Computed values

When Sr3TaN3 [Cmcm] is calculated with MACE-MPA-0 (machine-learned potential), the B0 is 67 GPa.
When Mg2SnGeAs4 [I-4] is calculated with DFT (r2SCAN), the B0 is 57 GPa.
We ran DFT-PBEsol on AgCuLa2Lu4 [I4mm] and found that its B0 is 50 GPa.
When NbPV [P-62m] is calculated with MACE-MPA-0 (machine-learned potential), the B0 is 254 GPa.